At the HSE level, a La-on-Hf substitution complexed with a Si-on-Hf substitution (LaHf–SiHf) in o-HfO2 in Pca21 (charge 0, spin 1/2, about C1 symmetry, nucleus: La with 8 O at 2.32 to 2.90 Å, part of the defect, 4.54 Å from the atom with the most spin) (remark: a lower, rearranged state exists; the electron may be partly the host's own) shows an integrated spin magnetization in the atom's Voronoi volume of 0.006 electrons, a net s-electron spin within the atom's projector augmented-wave sphere of 0.001 electrons, a p contribution to the site's PAW-sphere spin magnetisation of 0.003 electrons, an integrated d spin density inside the atomic PAW sphere of 0.001 electrons and a f-orbital spin population in the atom's PAW sphere of 0.001 electrons.